Calculated properties

With vdW-DF3-opt1, we obtain for Ti3Nb3Si4 [No. 38] a density of states within about 0.4 eV of the Fermi energy of 0.426 states/eV per atom.
With r²SCAN, we obtain for Ag2TeS2Se [No. 36] an a of 11.42 Å, a length of lattice vector b of 8.648 Å and a c-axis lattice parameter of 6.523 Å.
With AM05, we obtain for the neutral Si self-interstitial in Ge11Si [No. 146] (supercell of 48 atoms, under silicon-rich conditions) (remark: doubtful: it includes the strain energy of another functional's geometry) an E_form of 3.07 eV.
With PET-MAD-S 1.6 (machine-learned potential), we obtain for Ta2Mo9 [P-1] an atomic volume of 16.1 Å³ per atom.
With PBEsol, we obtain for an In substitutional on Sn in TiPt6Sn [No. 123] (substitution level 1/4) a substitution energy of -0.30 eV.
With r²SCAN, we obtain for a neutral Se-site vacancy (next to 1 Cr, 2 Ti and 1 V) in CrTiVSe4 [No. 1] (simulation box of 35 atoms) an average outward movement of the atoms coordinating the defect site of 0.163 Å and a max. displacement of host atoms of 0.278 Å.
Calculations on La3Au3AlGa5 [No. 8] with PBEsol yield a density of states within about 0.4 eV of the Fermi energy of 0.479 states/eV per atom and an alloy formation enthalpy from the R-3m parent compounds LaAuGa2 and LaAuAl2 of 0.746 meV/atom.
Calculations on W2Co2NiRh [C2] with HSE06 yield a density of states within about 0.4 eV of the Fermi energy of 0.569 states/eV per atom.
With PBEsol, we obtain for Sr2Pd4CuGa3 [P-4m2] an E_form of -0.62 eV atom⁻¹.
With rev-vdW-DF2, we obtain for a (001) film of Hf4VC5 (about 11 Å thick ({100} on the underlying cubic axes), with Ge for the outermost C) a work function Φ of 4.38 eV.
With r²SCAN+SOC, we obtain for the (100) face of In4GeS3 [No. 59] (thickness t = 13.9 Å) a work function Φ of 3.90 eV.
With r²SCAN, we obtain for CoRh2Se3S [R-3m] an atomic volume of 17.8 Å³ per atom.